Calculated properties

## interstitial C near the interface of SiO2 on 4H-SiC(1-100), 1.0 Å into the amorphous SiO2 from interface 2, bonded to 1 C + 3 Si at charge +2, bonded to 1 C + 2 Si at charge -2
HISS results
remark: one site in one model; a metastable level in HSE06; includes a wider rearrangement of the stack; the defect moves or rebonds away from this site; not converged with the cell's size; the same calculation in HSE06 missed its lab check
transition level above valence band of 4H-SiC (+1/0): 0.42 eV